{"compound": "cubic W", "space_group": "No. 223", "system": "Cr_W center, most stable of the symmetry-inequivalent sites", "method": "r2SCAN", "Cr Bader charge [e]": 0.27, "μ(Cr) [μ_B]": 0, "relaxation volume [Å³]": -4.4, "closest Cr-W contact [Å]": 2.79}